## Sc2Co3Si (R-3m)
r²SCAN results
magnetization: 0.37 T
Fermi-level spin polarization: -6 %

## Y2ScMgC (P4/mmm, tetragonal)
r²SCAN results
magnetization: 0.037 T
Fermi-level spin polarization: -47 %

## CsNaNpCl6 (P-31c)
r2SCAN+rVV10 results
magnetization: 0.11 T

## Ca3PuBr8 (R-3m, rhombohedral)
r2SCAN+rVV10 results
magnetization: 0.18 T

## CsMnF4 (P4/n, tetragonal)
r2SCAN+U results
magnetization: 0.46 T

## Ba4PtAg (C2/c, monoclinic)
r2SCAN+rVV10 results
magnetization: 0.017 T
Fermi-level spin polarization: 5 %

## K2BaNpSe4 (P2/m, monoclinic)
r2SCAN+rVV10 results
magnetization: 0.13 T

## EuUO3 (Pnma, orthorhombic)
r2SCAN+U results
magnetization: 1.32 T

## Sc4CSb2 (I4/mmm, tetragonal)
r²SCAN results
magnetization: 0.095 T
Fermi-level spin polarization: 30 %

## ZnMn3Nb2O9 (P3c1, trigonal)
r2SCAN+U results
magnetization: 0.34 T

## Ce(NH3)6(BH4)3 (P21212, orthorhombic)
r2SCAN+rVV10 results
magnetization: 0.037 T

## CsSrCu2Cl6 (P-1)
r2SCAN+U+rVV10 results
magnetization: 0.044 T